We ran r2SCAN + Landauer transport on asymmetric CSL boundary of fcc Ir with an O interstitial, Σ75, 52.2°, (3 -4 0)/(2 -11 10) (site ranked 120 of 132 by stability with a machine-learned interatomic potential (1 = most stable), 0.9 solute atoms/nm²) (remark: this method missed its lab check on pure metals' clean boundaries) and found that its change in specific resistance relative to the clean grain boundary is 0.057 fΩ m², its specific resistance is 0.644 fΩ m², its average probability that an electron coming from the (3 -4 0) grain is reflected is 56.9 %, its average probability that an electron coming from the (2 -11 10) grain is reflected is 56.3 % and its G/A (Landauer) is 0.8788 ×10¹⁵ S/m².